adsorbate-free Pt(111), reacted SiHMe3 (split into C3H9Si (on Pt) and H (on Pt)), adsorbed at a surface density of 0.94 × 10¹⁴ per cm²
functional: r2SCAN on r2SCAN+rVV10 geometries
remark: other products may be lower
work function (WF) of the surface with the adsorbed species: 5.14 eV

O-covered Ir(111) (0.25 ML, fcc sites, 2×2), intact adsorbed Ti(OMe)4, adsorbed at a surface density of 0.98 × 10¹⁴ per cm²
functional: r2SCAN on r2SCAN+rVV10 geometries
remark: a bond of the surface opens
work function (WF) of the surface with the adsorbed species: 4.31 eV

bare TiN(100), adsorbed product of the step W(NtBu)2(NMe2)2 → W(NtBu)2(NMe2)* + NMe2*, coverage 0.86 per nm²
functional: r2SCAN on r2SCAN+rVV10 geometries
remark: the product may have lower forms
work function (WF) of the surface with the adsorbed species: 2.80 eV

bare Cu(111), intact adsorbed SiH2Me2, coverage 1.14 per nm²
functional: r2SCAN on r2SCAN+rVV10 geometries
work function (WF) of the surface with the adsorbed species: 4.07 eV

bare W(110), intact adsorbed Si2H6, coverage 0.88 per nm²
functional: r2SCAN on r2SCAN+rVV10 geometries
remark: partly dissociated, with a bond stretched by over 18%; at best metastable, as a reacted form is lower
work function (WF) of the surface with the adsorbed species: 4.56 eV